First-principles data

Cl transfer to the surface (Al(CH3)2Cl* → Al(CH3)2* + Cl*) on the Al-terminated RuAl(100) slab with a preadsorbed F layer of 13.0 atoms nm⁻², periodic surface cell of 1.07 square nanometres by harmonic transition-state theory on optB88-vdW//rev-vdW-DF2 (remark: the same calculation in rev-vdW-DF2 missed its lab check on clean surfaces' barriers; the layer rearranges into a higher form than its reference, and a lower one may exist; any barrier to entering the layer is left out; may be too fast, as any rise to the separated fragments isn't counted) => log10 of the reaction probability per collision from the gas (300 °C, if the layer doesn't block it) 0.0
CH3CH2I* dissociation to C2H5* and I* on the Rh(111) surface with 1.9 preadsorbed EtCp ligands per nm², periodic surface cell of 1.57 square nanometres by harmonic transition-state theory on r²SCAN+rVV10//rev-vdW-DF2 (remark: the same calculation in rev-vdW-DF2 missed its lab check on clean surfaces' barriers; any barrier to entering the layer is left out; the slab's lower magnetic state isn't used) => log10 of the reaction probability per collision from the gas (300 °C, if the layer doesn't block it) 0.0
the reaction SiH3CH3* → SiH2CH3* + H* on Ni/Si-terminated NiSi(111) precovered with 1.9 (Cp) per nm², 1.54 nm² cell by harmonic transition-state theory on r²SCAN+rVV10//rev-vdW-DF2 (remark: the same calculation in rev-vdW-DF2 missed its lab check on clean surfaces' barriers; any barrier to entering the layer is left out) => log10 of the reaction probability per collision from the gas (300 °C, if the layer doesn't block it) -1.4
*Ir(CH2CHCH2)3 → *Ir(CH2CHCH2)2(CH2CCH2) + *H on Ir(111) predosed with oxygen to 5.0 atoms nm⁻², periodic surface cell of 1.61 square nanometres by harmonic transition-state theory on optB88-vdW//rev-vdW-DF2 (remark: the same calculation in rev-vdW-DF2 missed its lab check on clean surfaces' barriers; any barrier to entering the layer is left out; may be too fast, as any rise to the separated fragments isn't counted) => log10 of the reaction probability per collision from the gas (300 °C, if the layer doesn't block it) 0.0
HCOOH(ads) → COOH(ads) + H(ads) on Ru(10-15) at a CO precoverage of 8.9 nm⁻², periodic surface cell of 1.35 square nanometres by harmonic transition-state theory on rev-vdW-DF2 (remark: this method missed its lab check on clean surfaces' barriers; the barrier may be too high, as the path starts above the reactants' lowest state; the layer rearranges into a higher form than its reference, and a lower one may exist; the search may have missed a lower arrangement of the layer; any barrier to entering the layer is left out) => log10 of the reaction probability per collision from the gas (300 °C, if the layer doesn't block it) -0.8
surface step SiH3N(CH3)2* → N(CH3)2* + SiH3* on Si-terminated C54-TiSi2(111) with a preadsorbed Ti coverage of 17.6 nm⁻², periodic surface cell of 1.36 square nanometres by harmonic transition-state theory on RPBE//rev-vdW-DF2 (remark: the program warned about an electronic state; may be too fast, as any rise to the separated fragments isn't counted) => log10 of the reaction probability per collision from the gas (300 °C) 0.0
the reaction WOCl4* → WOCl3* + Cl* on Si-terminated tetragonal WSi2(112) precovered with 4.8 CH3 per nm², 1.24 nm² cell by harmonic transition-state theory on rev-vdW-DF2 (remark: this method missed its lab check on clean surfaces' barriers; the surface itself rearranges; the layer rearranges into a higher form than its reference, and a lower one may exist; DFT didn't follow the whole path; may be too fast, as any rise to the separated fragments isn't counted) => log10 of the reaction probability per collision from the gas (300 °C, if the layer doesn't block it) -11.7
reaction SiH3N(CH3)2* → SiH2N(CH3)2* + H* on Si-terminated PtSi(011) (axes b < a < c) precovered with 3.8 PF3 per nm², periodic surface cell of 1.58 square nanometres by harmonic transition-state theory on optB88-vdW//rev-vdW-DF2 (remark: the same calculation in rev-vdW-DF2 missed its lab check on clean surfaces' barriers; counts from the reactant's rearranged layer; any barrier to entering the layer is left out; may be too fast, as any rise to the separated fragments isn't counted) => log10 of the reaction probability per collision from the gas (300 °C, if the layer doesn't block it) -2.5
reaction Mo(CH2CHCH2)Cp(CO)2* → MoCp(CO)2* + CH2CHCH2* on Mo(110) precovered with 9.1 CO per nm², periodic surface cell of 1.75 square nanometres by harmonic transition-state theory on optB88-vdW//rev-vdW-DF2 (remark: the same calculation in rev-vdW-DF2 missed its lab check on clean surfaces' barriers; the barrier may be far too high, as the path may not begin at the reactant's lowest pose; any barrier to entering the layer is left out; may be too fast, as any rise to the separated fragments isn't counted) => log10 of the reaction probability per collision from the gas (300 °C, if the layer doesn't block it) 0.0
the reaction Al(N(CH3)2)3* → Al(N(CH3)2)2* + N(CH3)2* on Al-terminated θ-CuAl2(001) precovered with 2.2 hfac per nm², 1.83 nm² cell, hfac: hexafluoroacetylacetonate by harmonic transition-state theory on RPBE//rev-vdW-DF2 (remark: the layer has a lower arrangement that the search missed; the surface itself rearranges; the layer rearranges into a higher form than its reference, and a lower one may exist; the search may have missed a lower arrangement of the layer; may be too fast, as any rise to the separated fragments isn't counted) => log10 of the reaction probability per collision from the gas (300 °C, if the layer doesn't block it) -40.0
reaction Rh(CH2CHCH2)(CO)2* → Rh(CH2CHCH2)(CO)* + CO* on Si-terminated MnP-type RhSi(011) (axes b < a < c) precovered with 7.6 CH3 per nm², periodic surface cell of 1.58 square nanometres by harmonic transition-state theory on optB88-vdW//rev-vdW-DF2 (remark: the same calculation in rev-vdW-DF2 missed its lab check on clean surfaces' barriers; the barrier may be far too high, as the path may not begin at the reactant's lowest pose; the layer rearranges into a higher form than its reference, and a lower one may exist; the search may have missed a lower arrangement of the layer; may be too fast, as any rise to the separated fragments isn't counted) => log10 of the reaction probability per collision from the gas (300 °C, if the layer doesn't block it) -10.2
reaction AlH3(N(CH3)3)* → AlH3* + N(CH3)3* on Al/Sc-terminated Al3Sc(111) precovered with 3.4 N(CH3)2 per nm², periodic surface cell of 1.16 square nanometres by harmonic transition-state theory on r²SCAN+rVV10//rev-vdW-DF2 (remark: the same calculation in rev-vdW-DF2 missed its lab check on clean surfaces' barriers; the layer rearranges into a higher form than its reference, and a lower one may exist; only an estimate, as no saddle converged; may be too fast, as any rise to the separated fragments isn't counted) => log10 of the reaction probability per collision from the gas (300 °C, if the layer doesn't block it) -3.7
reaction Co(tmeda)Cl2* → Co(CH3N(CH2)CH2CH2N(CH3)CH3)Cl2* + H* on Co/Si-terminated CoSi(100) precovered with 14.1 Si per nm², 1.56 nm² cell, tmeda: tetramethylethylenediamine by harmonic transition-state theory on r²SCAN+rVV10//rev-vdW-DF2 (remark: the same calculation in rev-vdW-DF2 missed its lab check on clean surfaces' barriers; the surface itself rearranges; the energy of spin polarization is rev-vdW-DF2's; the slab's lower magnetic state isn't used; may be too fast, as any rise to the separated fragments isn't counted) => log10 of the reaction probability per collision from the gas (300 °C) -8.0
SiH3N(CH3)2* → SiH2N(CH3)2* + H* on CoSi2(111), Si-terminated, 1.8 PF3 nm⁻² precoverage, periodic surface cell of 1.12 square nanometres by harmonic transition-state theory on optB88-vdW//rev-vdW-DF2 (remark: the same calculation in rev-vdW-DF2 missed its lab check on clean surfaces' barriers; any barrier to entering the layer is left out; may be too fast, as any rise to the separated fragments isn't counted) => log10 of the reaction probability per collision from the gas (300 °C, if the layer doesn't block it) -2.2
Cl transfer to the surface (SiH2Cl2* → SiH2Cl* + Cl*) on the Si-terminated TaSi2(10-12) slab with a preadsorbed F layer of 15.7 atoms nm⁻², periodic surface cell of 1.53 square nanometres by harmonic transition-state theory on rev-vdW-DF2 (remark: this method missed its lab check on clean surfaces' barriers; the layer has a lower arrangement that the search missed; the surface itself rearranges; counts from the reactant's rearranged layer; the top may be too high, as its layer is in a higher form than the reactant's; the search may have missed a lower arrangement of the layer; may include a further rebuilding of the surface) => log10 of the reaction probability per collision from the gas (300 °C, if the layer doesn't block it) -27.4
SiH2I2* → SiH2I* + I* on a RuSi(110) slab (CsCl type, Ru/Si-terminated) with a preadsorbed Cl coverage of 7.2 nm⁻², periodic surface cell of 0.97 square nanometres by harmonic transition-state theory on RPBE//rev-vdW-DF2 (remark: the surface itself rearranges; any barrier to entering the layer is left out; only an estimate, as no saddle converged) => log10 of the reaction probability per collision from the gas (300 °C, if the layer doesn't block it) -19.0